F-43m AlAs (110)/I-42d CdSnP2 (110), coincidence cell 4 / HSE06 (remark: this method missed its lab check) / valence offset (film less substrate): -0.27 eV / conduction offset (film less substrate): 0.50 eV
F-43m CdS (110)/I-42d CdGeAs2 (110) / r2SCAN+rVV10 with dielectric-dependent hybrid r2SCAN band edges (remark: not checked against measurements) / valence offset (film less substrate): -1.62 eV / conduction offset (film less substrate): 0.53 eV
Pmc21 AlInN2(110) [wurtzite (10-10)] on P-1 HfZrO4(101) [baddeleyite (-101)] / r2SCAN+rVV10 with HSE06 band edges / valence offset (film less substrate): 1.01 eV / conduction offset (film less substrate): -1.85 eV
I-42d ZnSnP2 (110)/P-4m2 InGaP2 (112) [zincblende (110)], coincidence cell 3 / r2SCAN+rVV10 with HSE06 band edges (remark: not checked against measurements) / valence offset (film less substrate): 0.03 eV / conduction offset (film less substrate): -0.03 eV
R3m InSe(0001) on R-3m Sr2NBr(0001) / r2SCAN+rVV10 with HSE06 band edges / valence offset (film less substrate): 0.22 eV / conduction offset (film less substrate): -1.53 eV
F-43m CdS (100)/F-43m GaAs (100), coincidence cell 2 / r2SCAN+rVV10 with dielectric-dependent hybrid r2SCAN band edges / valence offset (film less substrate): -1.41 eV
F-43m CuI (100)/I-42d CuInTe2 (001), coincidence cell 3 / HSE06 (remark: not checked against measurements) / valence offset (film less substrate): -0.05 eV / conduction offset (film less substrate): 1.67 eV
I-42d CdSnP2(110) on F-43m CdS(110) / HSE06 (remark: not checked against measurements) / valence offset (film less substrate): 1.07 eV / conduction offset (film less substrate): 0.17 eV